DFT results

When an In atom (bonded to 5 O; 3.35 Å from the defect) (the higher in coupling of 2 such) at an O vacancy holding one H (charge +1; as H on metal; the missing O was bonded to 1 In and 3 Zn; nearest metals Zn at 1.9 Å, Zn at 2.3 Å, In at 2.6 Å, Zn at 2.9 Å and Ga at 3.2 Å) in amorphous InGaZnO₄ generated with a cooling rate of 270 K/ps is calculated with LAK on r²SCAN geometries (remark: such values missed their lab check, which had only other elements; a learned potential made the glass; includes a lasting rearrangement of the glass), the C_Q(¹¹⁵In) is 291 MHz. When P42/nmc tetragonal HfO₂, Ni on 6.25% of cation sites, compensating O vacancies on 3.12% of O sites (stress-free, one quasi-random Hf30Ni2O62 cell) is calculated with DFT (LDA) (remark: the same calculation in r2SCAN+rVV10 missed its lab check; the tetragonal cell is distorted, and is tetragonal only on average; functionals disagree widely), the one third of the trace of the static dielectric tensor at fixed strain is 28.2, the minimum principal value of the static relative permittivity tensor at fixed strain is 20.5, the middle eigenvalue of the static dielectric tensor at fixed strain is 30.5 and the largest principal static dielectric constant at fixed strain is 33.6. When gaseous IrMeCl3⁻ (singlet, anion of: trichloro(methyl)iridium) is calculated with ωB97X-D3(BJ) (remark: a ground state's spin is unsure), the Hirshfeld partial charge on iridium is 0.17 e, the sum of Hirshfeld atomic charges over the CH3 ligand is -0.14 e, the minimum Hirshfeld charge on a single Cl atom is -0.39 e and the maximum Cl partial atomic charge (Hirshfeld) is -0.26 e. When gaseous TaCl2Br (name: bromodichlorotantalum) is calculated with ωB97M-V//ωB97X-D3(BJ), the Ta 5d character of the added electron's orbital in the geometry-optimised anion is 83 %, the Cl 3p character of the added electron's orbital in the geometry-optimised anion is 12 %, the fraction of the relaxed anion's excess-electron orbital outside the occupied free-atom shells is 5 % and the RMS orbital radius of the additional electron in the relaxed negative ion is 1.5 Å. We ran LAK + defect scattering theory on antisite Al on the vanadium sublattice in Al₃V [I4/mmm, #139] (D022 structure) (remark: not checked against measurements; only the initial slope, as a whole at.% may add far less; may not be converged with the cell's size; may not be converged with the k-points) and found that its direction-averaged residual resistivity per atomic percent in the dilute limit is 355 μΩ cm per at.%. We ran HSE06 (relaxed in HSE06) + transition-state theory with r²SCAN prefactors on an O vacancy in amorphous In-Ga-Zn oxide (In:Ga:Zn = 1:1:4) (156-atom sample no. 5) (remark: a learned potential made the glass; not checked against measurements; corrected for the glass's own relaxation) and found that its log10 of the defect diffusion coefficient in cm²/s at 100 °C, with the Fermi level at the CBM and trapping at charge 0 is -19.9, its log10 of the defect diffusion coefficient in cm²/s at 200 °C, with the Fermi level at the CBM and trapping at charge 0 is -15.9, its log10 of the defect diffusion coefficient in cm²/s at 300 °C, with the Fermi level at the CBM and trapping at charge 0 is -13.3 and its log10 of the defect diffusion coefficient in cm²/s at 400 °C, with the Fermi level at the CBM and trapping at charge 0 is -11.5. We ran PBE0-D3(BJ)//ωB97X-D3(BJ) on gaseous BH(PH3) (name: hydrido(phosphine)boron) (remark: not checked against measurements) and found that its first vertical ionization energy is 7.43 eV, its ionization energy (adiabatic) is 7.15 eV, its EA_vert is 0.02 eV, its adiabatic electron affinity is 0.37 eV and its VDE of the anion is 0.57 eV. We ran transition-state theory on rev-vdW-DF2//r²SCAN+rVV10 on the reaction Mo(MeCp)(CO)2(NO) → O* + C8H7MoNO2* (Mo(MeCp)(CO)2(NO) = dicarbonyl(methylcyclopentadienyl)(nitrosyl)molybdenum) at a full inhibitor layer of acetic acid (bound by AcOH → C2H3O2* + ½ H2; 7.4 per nm²) on clean W(110) (1.48 nm² cell, gas at 10 Pa) (remark: not checked against measurements; from a constrained structure, not a true saddle; the inhibitors move aside, over an unknown barrier; with estimated vibrations) and found that its lg(k/s⁻¹) for the reaction starting from the adsorbed state, 250 °C is -31.9. We ran r²SCAN+rVV10 on a 5-layer stack of BN in Ab Bc Ca Ac Ca stacking (sites lettered from the bottom, anions in capitals) (remark: not checked against measurements) and found that its absolute K-point VBM position (referenced to the vacuum above) is -5.849 eV, its projected weight of the highest-energy valence band state on layer 1 from the bottom is 100 %, its projected weight of the highest-energy valence band state on layer 2 from the bottom is 0.00 %, its projected weight of the highest-energy valence band state on layer 3 from the bottom is 0.00 %, its projected weight of the highest-energy valence band state on layer 4 from the bottom is 0.00 % and its projected weight of the highest-energy valence band state on layer 5 from the bottom is 0.00 %. When a surface Al atom (bonded to 3 N, and to F of the adsorbate; 1.9 Å below the adsorbate-free surface's top heavy atom) beside reacted HF (split into F (on Al) and H (on N)) on NH₂/NH₃-terminated AlN(0001) (3:1, one adsorbate on each top Al atom) (coverage 1.00 per nm²) is calculated with r²SCAN ΔSCF on r²SCAN+rVV10 geometries (remark: its lab check passed, but had no case like this; the slab has an unscreened polarization field; other products may be lower), the Al 2p3/2 XPS shift due to final-state effects, measured from the substrate's own peak is 0.32 eV. We ran ωB97M-V/C-PCM//B3LYP-D4 on the aqueous cleavage of the Si-F bond of Si(OH)F2-F by acid hydrolysis with H3O⁺ (3 further explicit waters, etchant at 1 mol/L, associative path) (remark: this method missed its lab check; the change with temperature is unreliable; probably too high, as the hydronium must stay beside the bond) and found that its log10 k (Eyring, per bond, k in s⁻¹, 80 °C, 1 M etchant) is -2.9 and its log10 k (Eyring, per bond, k in s⁻¹, 160 °C, 1 M etchant) is -2.0. We ran r²SCAN+rVV10 on one Pt atom on free-standing monolayer 1T-HfS2 with two S vacancies, one in each face and as close as they can be (remark: this method missed its lab check) and found that its E_sheet + E_free atom − E_sheet+atom at the most stable site is 7.62 eV, its penetration transition-state energy vs. free atom is -6.17 eV, its relative energy of the deepest site (zero: Pt atom in its bulk) is -1.51 eV, its energy change on moving one Pt atom from the bulk to the transition state for crossing the sheet is -0.06 eV, its ΔE at the most stable site, relative to an adatom on the defect-free sheet is -2.99 eV and its energy relative to an adatom on the pristine sheet at the transition state for passing through is -1.54 eV. When the reaction O-H* + SiPh(OMe)3 → O-SiPh(OMe)2* + MeOH (SiPh(OMe)3 = trimethoxy(phenyl)silane) on amorphous HfO₂ with 6.7 OH/nm² (1.19 nm² cell) is calculated with r²SCAN+rVV10 (remark: one patch of a glass that a learned potential made; the saddle covers only part of the step), the Bader partial charge on the reacting Si atom in the transition-state structure is 3.23 e. When the 18 In atoms in In-Ga-Zn oxide (amorphous, 1:2:1 metal atomic ratio) (defect-free, quenched sample 2) is calculated with DFT-r2SCAN (remark: not checked against measurements; a learned potential made the glass), the SD over atoms of the In 1s chemical shift (initial state) is 0.24 eV, the minimum initial-state In 1s binding energy shift relative to the mean is -0.74 eV and the largest positive deviation of the initial-state In 1s core-electron binding energy (CEBE) from its mean over the atoms is 0.35 eV. We ran B2GP-PLYP-D3(BJ)//ωB97X-D3(BJ) on the gas-phase dissociation Ga(allyl)2 → Ga(allyl) + allyl (remark: not checked against measurements) and found that its 0 K bond dissociation energy is 0.64 eV. We ran r²SCAN-D4//ωB97X-D3(BJ) on the reactant complex of the gas-phase reaction HfCp2Cl2 + SiH3OH → Hf(OSiH3)CpCl2 + CpH (singlet; second reactant: a molecular model of a lone silanol, in its smallest model; surface modeled: silica) (remark: not checked against measurements) and found that its relative enthalpy at 298 K (vs. separated reactants) is -27.4 kJ/mol. When the band of the torsion of OH bonded to Mo (one mode per cell) at the reacting site after the step O-MoCl4* + H2O + H2O → O-MoCl3(OH)* + HCl + H2O (earlier: MoCl5 binds at O-H and loses Cl as HCl) on low-cristobalite SiO₂(101) (single-silanol coverage: 4.9 nm⁻²) (1.6 nm² cell) is calculated with r²SCAN+rVV10 (remark: not checked against measurements; the product may have lower forms), the infrared band strength per cell for out-of-plane polarisation is 46 km/mol. When an O atom (bonded to 3 Ga; 3.51 Å from the defect) at interstitial H (charge +1; as a hydroxyl; nearest metals Ga at 2.5 Å, Ga at 2.6 Å, Ga at 2.9 Å, Ga at 3.0 Å and Ga at 3.3 Å) in glassy Ga₂O₃ is calculated with LAK on r²SCAN geometries (remark: such values missed their lab check; a learned potential made the glass), the ¹⁷O quadrupolar coupling constant C_Q is 3.44 MHz. When an unsupported 8-cation-layer (101) slab cleaved from ferroelectric o-ZrO₂ (Pca21) (polar axis c, at +1.5% biaxial strain, bare) is calculated with r²SCAN+rVV10 (remark: not checked against measurements), the E_rel of the parent bulk at equal strain (ref. unstrained bulk m-phase, P21/c) is 51.6 meV per cation. We ran DFT (LDA) on beryllium-substituted zincblende Al₀.₇₅Sc₀.₂₅N with a cation-site dopant fraction of 6.25% balanced by vacancies at 2.08% of the nitrogen positions (stress-free, one quasi-random Al33Sc12Be3N47 cell) (remark: not checked against measurements) and found that its a-axis length is 4.431 Å. When the aqueous species SnCl(OH)₄(H₂O)⁻ (octahedral, singlet) is calculated with ωB97M-V/SMD//B3LYP-D4 with 12 explicit outer waters, the net intrinsic atomic orbital charge of the outer-sphere water molecules is -0.38 e. When a recoiling N atom in Si₃N₄ (β-Si3N4 structure, on a threefold axis, bonded to 3 Si, 182-atom cell at 0 K, kicked along [-0.17 -0.01 0.19 -1], 70° from pointing at a bonded neighbour, on a line that passes 1.2 Å from the N atom 3.8 Å ahead, one trajectory after a recoil of 15.7 eV) is calculated with r²SCAN molecular dynamics, the recoil atom kinetic energy after 2.29 fs is 14.69 eV, the recoil atom kinetic energy after 3.83 fs is 13.35 eV, the recoil atom kinetic energy after 5.4 fs is 11.77 eV, the recoil atom kinetic energy after 7.89 fs is 9.01 eV, the recoil atom kinetic energy after 11.66 fs is 4.82 eV and the recoil atom kinetic energy after 18.05 fs is 1.54 eV. When a complex of an Al dopant on a Ga site and the N self-interstitial in GaN (charge +1, spin 1, about Cs symmetry, nucleus: Ga with 4 N at 1.92 to 1.95 Å, 4.56 Å from the atom with the most spin, mean of 2 alike) is calculated with PBEsol on HSE06 geometries (remark: the isotropic part lacks core polarization), the ⁶⁹Ga isotropic hyperfine coupling is 9.30 MHz and the b(⁶⁹Ga) (axial hf term, A∥ = a + 2b) is 1.24 MHz. When an O atom (bonded to H, and to Ti of the surface) of intact adsorbed OH on (111)-oriented TiN with O on every N site of the next growth layer and H attached to one of every three such O atoms (coverage 1.08 per nm²) is calculated with r²SCAN+rVV10 (remark: an idealized termination; at best metastable, as a reacted form is lower; a bond of the surface opens), the bond length d(O-H) is 0.96 Å, the O–Ti bond length to the surface is 1.81 Å and the perpendicular height above the outermost heavy atom of the adsorbate-free substrate is 2.4 Å.